First-principles data

| compound | theory | remark | result |
|---|---|---|---|
| Si0.79Al0.21O0.58N0.87 glass | r2SCAN+rVV10 | a learned potential made the glass | density ρ 2.92 g/cc |
| amorphous Hf59Al35Y6 oxide | r2SCAN with HSE06's shift | a learned potential made the glass | calculated optical band gap (Tauc) 5.711 eV; RI at 633 nm 1.954 |
| HfO2–Al2O3–ZrO2 glass (83.2 mol% HfO2, 8.1 mol% Al2O3, 8.6 mol% ZrO2) | r2SCAN+rVV10 | a learned potential made the glass | harmonic cV at 500 K 0.359 kJ/(kg K); harmonic cV at 600 K 0.372 kJ/(kg K) |
| amorphous Fe78B13Ta9 | r²SCAN | a learned potential made the glass | harmonic cV at 100 K 0.201 kJ/(kg K); harmonic cV at 150 K 0.275 kJ/(kg K); harmonic cV at 200 K 0.317 kJ/(kg K); harmonic cV at 250 K 0.343 kJ/(kg K); harmonic cV at 300 K 0.359 kJ/(kg K); harmonic cV at 400 K 0.378 kJ/(kg K) |